Simulation summary

Task: estimate the DFT-HSE06 result for the (100) surface of LaAu2Ag2 (I4/mmm) (4.0 Å film).
Answer: density of states N(E) averaged over approximately EF ± 0.2 eV 0.683 states/eV per atom

Task: estimate the DFT-PBEsol result for a neutral Ga monovacancy (VGa) in intermetallic RuGa (#123) (-1.5% biaxial strain in the (001) plane, 32-atom supercell).
Answer: mean outward NN displacement Δr around the defect -0.008 Å and largest displacement of a host atom 0.055 Å

Q: What does DFT (LDA) give for WSe3 (tungsten selenide) (#63)?
A: The density of states N(E) averaged over approximately EF ± 0.4 eV is 0.477 states/eV per atom.

Q: What does DFT-PBEsol give for HfMnSi (hafnium manganese silicide) (#62)?
A: The density of states N(E) averaged over approximately EF ± 0.4 eV is 0.698 states/eV per atom and the largest local spin magnetic moment μ_spin is 1.549 Bohr magnetons.

Q: What does DFT (LDA) give for a substitutional Mg impurity at the Co site (MgCo) (12-fold site) in Co4N (cobalt nitride) (#221) (12.5% Mg substitution)?
A: The density of states N(E) averaged over approximately EF ± 0.4 eV is 1.042 states/eV per atom, the spin polarization P close to the Fermi level is -41.13 %, the cell spin magnetic moment is 8.757 Bohr magnetons and the largest local spin magnetic moment μ_spin is 1.861 Bohr magnetons.

Q: What does r²SCAN+rVV10 give for Pt9Zn2Sn (P4/mmm)?
A: The density of states N(E) averaged over approximately EF ± 0.4 eV is 0.659 states/eV per atom.

Q: What does HISS give for a 2D sheet of CdClI (#11) (number of layers: 2)?
A: The conduction band minimum below the vacuum level is 3.26 eV.

Task: estimate the DFT-HSE06 result for ordered MgAl0.5Ga1.5Te4 (#5).
Answer: average distance between Ga and its 4 nearest neighbours 2.640 Å and average distance between Al and its 4 nearest neighbours 2.628 Å